Simulation summary

HfSnSe2S2 (space group P1)
functional: LDA
remark: doubtful: it includes the strain energy of another functional's geometry
energy relative to the composition-weighted average of HfSnS4 and HfSnSe4 in their Pc forms: 13.68 meV per atom

ordered HfSnSe0.5S3.5 (space group P1)
functional: LDA
remark: doubtful: it includes the strain energy of another functional's geometry
energy relative to the composition-weighted average of HfSnS4 and HfSnSe4 in their Pc forms: 8.788 meV per atom